HSE06 + spin-orbit coupling gives a GaSb/Hg0.125Cd0.3125Mg0.5625Se heterostructure, (110) orientation, at the in-plane lattice constant of GaSb (remark: this method failed a lab check: barrier for electrons) a conduction band offset Ec(second layer) − Ec(first layer) of -0.438 eV.
r2SCAN+rVV10 gives rhombohedral Sb2Te3(0001) on monoclinic Ta2O5(100) a separation work of 0.293 J/m², a minimum distance across the interface d_min of 3.11 Å and a dipole potential step across the interface of -0.0415 eV.
r2SCAN+rVV10 with HSE06 band edges predicts that Pm-3m SrTl(100) on R-3m ScAlCO(11-20) (remark: this method failed a lab check: a barrier's change between two metals on one substrate) has a Schottky barrier to the conduction band of 0.493 eV and a Schottky barrier to the valence band of 0.676 eV.
r2SCAN+rVV10 predicts that cubic TbHg(110) on cubic Pr2O3(110) (remark: this method failed a lab check: work of separation) has a separation work of 1.63 J/m².
r2SCAN+rVV10 with HSE06 band edges gives hexagonal YCuO2(10-10)/orthorhombic SrH2(100) a valence band offset Ev(film) − Ev(substrate) of 0.0500 eV and a conduction band offset Ec(film) − Ec(substrate) of -0.232 eV.
r2SCAN+rVV10 with HSE06 band edges gives cubic MgO(100)/hexagonal Al5C3N(0001) a valence band offset Ev(film) − Ev(substrate) of -2.54 eV and a conduction band offset Ec(film) − Ec(substrate) of 1.85 eV.
r2SCAN+rVV10 gives TiAl(101)/Al-terminated Ti2AlC(0001) an ideal work of separation (W_sep) of 3.05 J/m², a work of adhesion (capped at twice the metal surface energy) of 3.05 J/m², a wetting angle of 60.8 deg and a film–substrate separation of 2.35 Å.
r2SCAN+rVV10 with HSE06 band edges gives orthorhombic BiGaO3(010)/orthorhombic Si2N2O(110), coincidence cell 2 a valence band offset Ev(film) − Ev(substrate) of 0.00453 eV and a conduction band offset Ec(film) − Ec(substrate) of -3.71 eV.
r2SCAN+rVV10 gives hexagonal Ru(0001) on cubic GaAs(111)B a minimum distance across the interface d_min of 2.39 Å and a dipole potential step across the interface of -0.0502 eV.
r2SCAN gives Ti3Pt on amorphous SiO2 (remark: a learned potential made the glass) an effective work function of 3.66 eV, a vacuum work function of the separated metal slab of 3.51 eV and an ideal work of separation with unrelaxed surfaces of 2.46 J/m².
r2SCAN+rVV10 with HSE06 band edges predicts that cubic Pd(111) on top of trigonal Ba5Nb4O15(0001) (remark: this method failed a lab check: a barrier's change between two metals on one substrate) has a Schottky barrier to the conduction band of 1.14 eV and a Schottky barrier to the valence band of 2.96 eV.
r2SCAN+rVV10 with HSE06 band edges gives cubic Au(111) on top of monoclinic BaO2H2(001) (remark: this method failed a lab check: a barrier's change between two metals on one substrate) a Schottky barrier to the conduction band of 4.28 eV and a Schottky barrier to the valence band of 2.20 eV.
r2SCAN+rVV10 with HSE06 band edges gives orthorhombic SrCaGe(001)/cubic SrO(100) a valence band offset Ev(film) − Ev(substrate) of 3.79 eV and a conduction band offset Ec(film) − Ec(substrate) of -0.127 eV.
r2SCAN+rVV10 with HSE06 band edges gives monoclinic LiTa3O8(110)/tetragonal AlInAs2(100) [zincblende (110)], coincidence cell 2 a valence band offset Ev(film) − Ev(substrate) of -3.44 eV and a conduction band offset Ec(film) − Ec(substrate) of 0.0656 eV.
r2SCAN predicts that CaBe2Ge2-type GdIr2Si2 has a maximum local moment m_max of 7.09 μ_B, a Js of 0.00 T, an abs(P(EF)) of 0.00 % and an energy of the lowest non-ferromagnetic order relative to the ferromagnetic state of -7 meV per magnetic atom.
r2SCAN+rVV10 with HSE06 band edges gives rhombohedral TlBiS2(10-14)/rhombohedral RbLuS2(10-14) a valence band offset Ev(film) − Ev(substrate) of 1.19 eV and a conduction band offset Ec(film) − Ec(substrate) of -1.65 eV.
r2SCAN+rVV10 gives cubic Mo(110) on monoclinic BeP2(11-1) a minimum distance across the interface d_min of 2.41 Å and a dipole potential step across the interface of -0.0449 eV.
r2SCAN+rVV10 with HSE06 band edges gives cubic Rh(110) on top of rhombohedral B6P(01-12) (remark: this method failed a lab check: a barrier's change between two metals on one substrate) a Schottky barrier to the conduction band of 1.52 eV and a Schottky barrier to the valence band of 1.69 eV.
r2SCAN+rVV10 predicts that P63/mmc Co(10-10) on Pnma LaBO3(100) (remark: this method failed a lab check: work of separation) has a separation work of 1.44 J/m².
r2SCAN+rVV10 predicts that R-3m Sr3P2O8(0001) on P63/mmc WS2(0001) has a separation work of 0.368 J/m², a minimum distance across the interface d_min of 3.30 Å and a dipole potential step across the interface of -0.470 eV.
r2SCAN+rVV10 gives trigonal Ac2O3(0001) on cubic InP(111)A, coincidence cell 2 a separation work of 1.34 J/m², a minimum distance across the interface d_min of 2.21 Å and a dipole potential step across the interface of -1.31 eV.
r2SCAN+rVV10 predicts that Pb(111)/MgO(001) (remark: this method failed a lab check: a work of adhesion's change between two substrates) has an ideal work of separation (W_sep) of 0.440 J/m², a work of adhesion (capped at twice the metal surface energy) of 0.444 J/m² and a wetting angle of 92.6 deg. In the lab, Pb on MgO shows a work of adhesion of 0.57 J/m² ((100) face, solid metal particles, ultrahigh vacuum, adsorption calorimetry).
r2SCAN predicts that orthorhombic ZrIrGe in Pnma has a ΔEf of -0.97 eV atom⁻¹.
r2SCAN+rVV10 predicts that tetragonal In(001) on orthorhombic CuTe(001) has a separation work of 0.432 J/m², a minimum distance across the interface d_min of 3.16 Å and a Φ(film) − Φ(substrate) of -0.518 eV.
HSE06 + spin-orbit coupling gives a Hg0.3125Mg0.6875Se0.1875Te0.8125/MgTe heterostructure, (110) orientation, at the in-plane lattice constant of CdTe a conduction band offset Ec(second layer) − Ec(first layer) of 1.10 eV, a valence band offset Ev(first layer) − Ev(second layer) of 0.376 eV, a calculated band gap of the first layer of 1.41 eV and a calculated band gap of the second layer of 2.89 eV.
r2SCAN+rVV10 with HSE06 band edges predicts that a vertical YOI/phosphorene heterostructure of monolayers (remark: this method failed a lab check: barrier for holes) has a valence band offset Ev(bottom layer) − Ev(top layer) of 1.49 eV.
r2SCAN gives the Eu/InAlAs2(001) contact an interfacial energy per unit area (γ_int) of -3.06 J/m².
r2SCAN+rVV10 with HSE06 band edges gives tetragonal Ba3SiO5(001)/rhombohedral Ga2O3(01-12) a valence band offset Ev(film) − Ev(substrate) of 2.15 eV and a conduction band offset Ec(film) − Ec(substrate) of 2.45 eV.
r2SCAN+rVV10 gives orthorhombic CsS(101) on tetragonal MgH2(110) a separation work of 0.328 J/m², a minimum distance across the interface d_min of 2.56 Å and a dipole potential step across the interface of -2.84 eV.
r2SCAN+rVV10 gives cubic NiSi2(110) on cubic TiC(100) a separation work of 2.23 J/m², a minimum distance across the interface d_min of 1.93 Å and a Φ(film) − Φ(substrate) of 0.192 eV.
r2SCAN+rVV10 gives cubic CsCl(100) on cubic InP(100), coincidence cell 2 a minimum distance across the interface d_min of 2.74 Å and a dipole potential step across the interface of -0.811 eV.
r2SCAN predicts that amorphous SiO2/HfO2 with an oxide layer of 75% Dy and 25% Tl (remark: a learned potential made the glass) has a Vth change of -0.504 V, an increase in stack thickness of 2.56 Å and a formation energy per cation from the crystalline oxide of -0.243 eV.